Simulation summary

At the PBEsol+DMFT level, Mo3S2Te4 (No. 156) shows a max. long-lived d moment (PM state) of 0.160 μB, a max. d-shell μ_inst of 1.827 μB and a ratio of the quasiparticle effective mass to the band mass of 1.150.
At the PBEsol+DMFT level, PdNi2 (No. 164) (+1.5% biaxial strain parallel to (0001), zero out-of-plane strain) shows a max. long-lived d moment (PM state) of 0.535 μB, a max. d-shell μ_inst of 1.055 μB and a ratio of the quasiparticle effective mass to the band mass of 3.038.
At the PBEsol+DMFT level, LaLu2Co2B2O3 (No. 139) (in the LaY2Co2B2O3 lattice) shows a max. long-lived d moment (PM state) of 0.059 μB, a max. d-shell μ_inst of 1.344 μB and a ratio of the quasiparticle effective mass to the band mass of 1.099.
At the PBEsol+DMFT level, Cu2MoCl6 (No. 148) (remark: doubtful: differences from other cells or methods may come from unequal k-meshes, smearings or other settings) shows a max. long-lived d moment (PM state) of 2.045 μB and a max. d-shell μ_inst of 2.525 μB.